Task: estimate the SevenNet-0 (machine-learned potential) result for tetragonal Hf2Ag (I4/mmm).
Answer: formation energy per atom -0.13 eV/atom